First-principles data

## AuAt (F-43m, #216)
PET-MAD-S 1.6 (machine-learned potential) results
longitudinal speed of sound in a polycrystal: 2.198 km/s
transverse speed of sound in a polycrystal: 0.766 km/s
elastic Debye temperature: 77.80 K

## NbTaHfC3 (Imm2, #44)
r²SCAN results
remark: without LO-TO splitting
top optical phonon: 648 cm⁻¹

## Hg3SnMg2Se3Te3 (Cm, #8)
HISS results
volume: 31.6 Å³ per atom

## Cd3BeS4 (P-43m, #215)
DD-RSH-CAM results
theoretical band gap: 3.24 eV

## Pt2IBr3 (P1, #1)
r²SCAN results
volume: 30.6 Å³ per atom

## Mg6Ga3Si2Ge (C2), -0.8% biaxial strain in the (001) plane
r2SCAN+SOC results
volume: 19.1 Å³ per atom

## GaMoOI4 (C2, #5)
LDA results
theoretical band gap: 0.00 eV

## Mg2Sc2Au3Zn (P-4m2)
HSE results
density of states within about 0.2 eV of the Fermi level: 0.425 states/eV per atom

## Pt3Ir (Pmmm, #47)
PET-OMAD-S (machine-learned potential) results
volume: 14.8 Å³ per atom

## Sn2Ag2AuSb (R-3m, #166)
r²SCAN results
density of states within about 0.2 eV of the Fermi level: 0.483 states/eV per atom
Drude plasma energy (mean over directions): 7.138 eV
Drude plasma energy (in the basal plane): 7.957 eV
Drude plasma energy (along c): 5.124 eV
resistivity times mean free path, ρλ (mean over directions): 9.856 10⁻¹⁶ Ω m²
resistivity times mean free path, ρλ (in the basal plane): 7.947 10⁻¹⁶ Ω m²

## MgCd3Pt4In4 (P-43m)
GGA-PBEsol results
bulk modulus: 99 GPa

## AlInCu2Se4 (I-4, #82)
GGA-PBEsol results
elastic constant C33: 88.25 GPa
elastic constant C44: 35.16 GPa
Poisson's ratio (Hill average): 0.333
longitudinal speed of sound in a polycrystal: 4.351 km/s
transverse speed of sound in a polycrystal: 2.179 km/s
elastic Debye temperature: 257.0 K

## In4Pd3Ir (P4/mmm, #123)
GGA-PBEsol results
volume: 17.0 Å³ per atom

## LaSi2NbO8 (I-4m2)
GGA-PBEsol results
elastic constant C33: 434.2 GPa
elastic constant C44: 54.87 GPa
Poisson's ratio (Hill average): 0.337
longitudinal speed of sound in a polycrystal: 7.517 km/s
transverse speed of sound in a polycrystal: 3.724 km/s
elastic Debye temperature: 546.8 K

## Tl3TeCl (C2/m)
LDA results
remark: doubtful: it includes the strain energy of another functional's geometry
energy of formation: -0.45 eV per atom

## Cd4BeSe5 (I-4, #82)
GGA-PBEsol results
remark: without LO-TO splitting
top optical phonon: 452 cm⁻¹

## Li2PdBa (R-3m, #166)
GGA-PBEsol results
density of states within about 0.2 eV of the Fermi level: 0.623 states/eV per atom
mean Fermi velocity: 3.205 10⁵ m/s
Drude plasma energy (mean over directions): 2.937 eV
Drude plasma energy (in the basal plane): 2.662 eV
Drude plasma energy (along c): 3.422 eV
resistivity times mean free path, ρλ (mean over directions): 24.77 10⁻¹⁶ Ω m²

## Sc2CuAgSe4 (I-42m, #121)
HISS+SOC results
theoretical band gap: 2.66 eV

## PtSnTiS6 (R3, #146), under an applied pressure of 8 GPa
r2SCAN+D3(BJ) results
volume: 17.9 Å³ per atom

## CdSrBaAs2 (Cmc21, #36), with the lattice vectors of BaSrMgAs2
rev-vdW-DF2 results
theoretical band gap: 0.49 eV

## SbTe2 (C2/m, #12)
LDA results
remark: without LO-TO splitting
top optical phonon: 158 cm⁻¹

## W4S6TeSe (Cm)
HSE06+D3 results
volume: 19.3 Å³ per atom

## MgCu2SnSSe3 (Cm)
GGA-PBEsol results
energy of formation: -0.52 eV per atom

## V3Zr (Fm-3m, #225)
r²SCAN results
energy of formation: 0.22 eV per atom